compound; symmetry; case; functional; remark; result
Pt2B; P63/mmc; (10-11) surface, 7.3 Å film; PBEsol; doubtful; DOS within ~0.2 eV of EF 0.361 states/eV per atom
tetragonal LaAu₂In₂; I4/mmm; -; PBEsol; -; "DOS within ~0.2 eV of EF 0.524 states/eV per atom; Voigt–Reuss–Hill shear modulus 23.13 GPa; VRH-averaged elastic modulus E 63.97 GPa; c11 107.9 GPa; c12 77.21 GPa; c13 81.44 GPa"